First-principles data

Task: estimate the vdW-DF-cx result for γ-MoC.
Answer: volume 10 Å^3/atom

Q: What does r2SCAN give for Au4PdY (Cmcm)?
A: The calculated bandgap energy is 0.0 eV.